Simulation summary

compound  space group  system  theory  remark  result
low-density amorphous InGaZnO4 (5.53 g/cm³)  -  O atom (bonded to 1 Ga and 2 Zn; 3.45 Å from the defect) at an O vacancy (charge +2; the missing O was bonded to 1 Ga and 2 Zn; nearest metals Zn at 2.3 Å, Ga at 2.3 Å, Ga at 3.0 Å, Zn at 3.2 Å and Ga at 3.8 Å)  HSE06 on r²SCAN geometries  such values missed their lab check; a learned potential made the glass; includes a lasting rearrangement of the glass; the sign means little, as η is near 1  ¹⁷O C_Q -5.57 MHz
amorphous mixed oxide of indium, gallium and zinc in the atomic proportions 4:1:1  -  O atom (bonded to 3 In and 1 Zn at 2.06 to 2.20 Å), quenched, defect-free, sample ID 3  r²SCAN with semicore states  such values missed their lab check; a learned potential made the glass  ¹⁷O C_Q 2.94 MHz
Cl-terminated Si(111) (one Cl per top-layer Si atom)  -  In atom (in C2H6In; bonded to 2 C, and to Cl of the surface) of reacted InMe3 (split into C2H6ClIn (with Cl from the slab, with no bond to the surface) and CH3 (on Si)), surface coverage 0.87 nm⁻²  r²SCAN on r²SCAN+rVV10 geometries  other products may be lower  ground-state Bader charge of In 1.29 e; Bader charge of In with the core hole (hole charge included) 1.67 e; number of electrons gained by the adsorbate on core-hole formation from Bader analysis, which overestimates the charge transfer 0.26
gaseous Sb(OH)3  -  name: trihydroxoantimony  CCSD(T)//ωB97X-D3(BJ)  not checked against measurements  ionization energy without geometry relaxation 10.50 eV; ionization energy (adiabatic) 9.79 eV; electron affinity E(optimized neutral) − E(optimized anion) 0.15 eV; vertical photodetachment energy of the anion 1.87 eV
cubic molybdenum  Im-3m, No. 229  substitutional P on the Mo site at the 1/2⟨111⟩ edge dislocation, b = 1/2⟨111⟩, line direction ⟨112⟩, slip plane (110), defect spacing of 7.7 Å along the line  RPBE on PBEsol geometries  the same calculation in r2SCAN missed its lab check in other metals  dislocation binding energy Eb (Eb > 0 means attraction) 1.60 eV
the gas-phase dissociative ionization e⁻ + GaMe2Ph → GaMe2⁺ + Ph + 2 e⁻  -  -  ωB97M-V//ωB97X-D3(BJ)  not checked against measurements  thermochemical threshold at 0 K 9.63 eV
amorphous HfO2 surface at a coverage of 6.7 OH per nm²  -  surface Hf atom (bonded to 6 O, and to F of the adsorbate; 3.2 Å below the adsorbate-free surface's top heavy atom; one of 2 alike) beside intact adsorbed HfF4, surface coverage 0.84 nm⁻²  r²SCAN ΔSCF on r²SCAN+rVV10 geometries  its lab check passed, but had no case like this; one small patch, and a learned potential made the glass; less sure for a transition metal in a compound  Hf 4f7/2 chemical shift referenced to the substrate's own Hf 4f7/2 line 0.47 eV; Hf 4f7/2 core-level shift excluding final-state screening, relative to the same line of the substrate 0.33 eV; screening component of the substrate-referenced hafnium 4f7/2 binding-energy shift 0.14 eV
gaseous nPrOH  -  name: 1-propanol  CCSD(T)//ωB97X-D3(BJ)  -  ionization energy without geometry relaxation 10.72 eV; ionization energy (adiabatic) 9.94 eV